DFT results

rev-vdW-DF2 run on Ir(C2H4)2(acac) adsorbed on Ir(111) precovered with 6.2 CH3 per nm², 1.61 nm² cell, acac: acetylacetonate (remark: this method missed its lab check on clean surfaces) finished: energy of adsorption (negative = exothermic) = -0.72 eV